First-principles data

Within r²SCAN+rVV10, monoclinic LaAg3SnO5 (P21/c) is found to have a formation energy of -1.6 eV/atom.
Within r2SCAN, CeOsIr (Imma) is found to have a formation energy of -0.5 eV/atom.
Within r2SCAN, orthorhombic Co2GaB (Amm2) is found to have a formation energy of -0.1 eV/atom.
Within r²SCAN+rVV10, orthorhombic GaGeCO6 (Cmce) is found to have a formation energy of -1.6 eV/atom.
Bi2NiSiS6 (P-1) was studied in r²SCAN+rVV10, where its formation energy equals -0.5 eV/atom.
Li2NiFe2O5 (C2/m) was studied in r²SCAN+U, where its formation energy equals -1.8 eV/atom.
Within r2SCAN, hexagonal Cs3Ba2Be3F13 (P63/m) is found to have a formation energy of -3.6 eV/atom.
Within SCAN, tetragonal SrCa4O5 (I4/m) is found to have a formation energy of -3.2 eV/atom.
Within r2SCAN, orthorhombic SrCuC (Pmmn) is found to have a formation energy of 0.0 eV/atom.
Ba2Ir2S5 (P-1) was studied in r2SCAN, where its formation energy equals -1.3 eV/atom.
Within r²SCAN+U, hexagonal Sr3MnAsF5 (P63mc) is found to have a formation energy of -3.3 eV/atom.
Within r2SCAN, orthorhombic ZnRu2O5 (Cmcm) is found to have a formation energy of -1.1 eV/atom.
orthorhombic Sr2WO4S (Pbcm) was studied in r2SCAN, where its formation energy equals -2.6 eV/atom.
Within r2SCAN, tetragonal BaMnSbSe4 (P4/nbm) is found to have a formation energy of -1.0 eV/atom.
monoclinic AgGeTe2 (C2/m) was studied in r²SCAN+rVV10, where its formation energy equals -0.1 eV/atom.
Within PBEsol, orthorhombic Co5AlSi2 (Immm) is found to have a formation energy of -0.5 eV/atom.
tetragonal Ba3B2 (I4/mmm) was studied in r2SCAN, where its formation energy equals 0.0 eV/atom.
monoclinic FeP3N6 (C2) was studied in r²SCAN+rVV10, where its formation energy equals -0.4 eV/atom.
triclinic Na6Mn3Si2O10 (P1) was studied in r²SCAN+U, where its formation energy equals -2.2 eV/atom.
tetragonal TiTcO4 (I-4m2) was studied in r²SCAN+U, where its formation energy equals -2.4 eV/atom.
Experiment gives MoOCl3 (phase not stated) a formation enthalpy of -623.08 kJ/mol. tetragonal MoOCl3 (molybdenum oxytrichloride) (P-421m) was studied in r²SCAN+U+rVV10, where its formation energy equals -1.3 eV/atom.
hexagonal ScHS (P-6m2) was studied in r²SCAN+rVV10, where its formation energy equals -1.6 eV/atom.
Within r2SCAN, monoclinic Sr3PtN2S2 (P21/c) is found to have a formation energy of -1.5 eV/atom.
Within r2SCAN, trigonal Hf2Mo2N (P3) is found to have a formation energy of -0.7 eV/atom.
trigonal MgPdCu (P3m1) was studied in r2SCAN, where its formation energy equals -0.4 eV/atom.
Within r²SCAN+U, monoclinic NiMo2O6 (C2/m) is found to have a formation energy of -1.7 eV/atom.
monoclinic MnInO(AsO4) (P21/c) was studied in r²SCAN+U+rVV10, where its formation energy equals -1.8 eV/atom.
MnFeF6 (P-1) was studied in r²SCAN+U, where its formation energy equals -2.7 eV/atom.
Within r2SCAN, Ga7Ge2 (P-1) is found to have a formation energy of 0.1 eV/atom.
Within r2SCAN, tetragonal BiPt2O4 (I41/a) is found to have a formation energy of -0.9 eV/atom.
tetragonal Bi2ZnO6 (P42/mnm) was studied in r2SCAN, where its formation energy equals -1.1 eV/atom.
orthorhombic CuSc2Te2F4 (Pmm2) was studied in r²SCAN+rVV10, where its formation energy equals -2.8 eV/atom.